β-tin Si (space group I41/amd, no. 141)
functional: r²SCAN
remark: doubtful: it includes the strain energy of another functional's geometry
ΔE relative to Pm-3m: -38.32 meV per atom